[HSE06] Cd3Se2Te3Zn2 (space group #44), (100) slab, 8.7 Å thick film: conduction band minimum below the vacuum level = 3.64 eV
[r2SCAN] NbO4V (space group #113), (100) slab, 9.4 Å thick film: conduction band minimum below the vacuum level = 5.10 eV
[HSE06] BaIn2Te4 (space group #97), (100) slab, 12.7 Å thick film: conduction band minimum below the vacuum level = 3.92 eV
[r2SCAN+D3(BJ)] Se2Te (space group #166), two-dimensional structure, thickness 1 layer: conduction band minimum below the vacuum level = 5.05 eV
[HSE06] CSi7 (space group #121), (100) slab, 7.8 Å thick film: conduction band minimum below the vacuum level = 4.79 eV
[vdW-DF3-opt1] Ca2I6Pb (space group #162), two-dimensional structure, 3 ML: conduction band minimum below the vacuum level = 3.25 eV
[r2SCAN] BrCl4Na5 (space group #12), (110) slab, 11.4 Å thick film: conduction band minimum below the vacuum level = 1.57 eV
[r2SCAN] SrMgSe2 (space group R-3m), (10-10) surface, 9.5 Å film (remark: doubtful: the cells may differ in a second way, such as a distortion that only some of them made, so their differences needn't come from the stated change): conduction band minimum below the vacuum level = 3.15 eV
[HSEsol] Hf2S5SeSn, neutral Se_{S} (site 2 of 5) in a sheet, 27-atom supercell (remark: doubtful): conduction band minimum below the vacuum level = 5.29 eV
[LDA] Pb4SSeTe2 (space group #12), (010) slab, 8.8 Å thick film: conduction band minimum below the vacuum level = 3.74 eV
[r2SCAN+D3(BJ)] HfSSe3Ti (space group #12), two-dimensional structure, 2 ML: conduction band minimum below the vacuum level = 5.48 eV
[PBEsol] GeSi5 (space group #13), (001) slab, 4.1 Å slab, dangling bonds saturated with H: conduction band minimum below the vacuum level = 3.06 eV
[r2SCAN-L] In2S2SeSi (space group #2), two-dimensional structure, thickness 1 layer: conduction band minimum below the vacuum level = 2.84 eV
[HISS] SrCaZn2Si2 (space group P-3m1), (11-20) surface, 4.2 Å film: conduction band minimum below the vacuum level = 2.67 eV
[PBEsol] α-La2O6W, (010) slab, 8.8 Å thick film: conduction band minimum below the vacuum level = 3.38 eV
[HSE06] MgCuP (space group P63mc), (11-20) surface, 3.9 Å film: conduction band minimum below the vacuum level = 3.60 eV